First-principles data

When calcium nickel nitride (space group P4₂/mmc, #131) is calculated with r²SCAN, the work of adhesion to Al(111) by r2SCAN is 0.80 J/m², the energy of the interface with Al(111) by r2SCAN is 1.59 J/m² and the wetting ratio with Al(111) by r2SCAN is 0.42.

When CaZn₂ (space group Imma, #74) is calculated with r²SCAN, the work of adhesion to Al(111) by r2SCAN is 1.17 J/m², the energy of the interface with Al(111) by r2SCAN is 0.46 J/m² and the wetting ratio with Al(111) by r2SCAN is 0.619.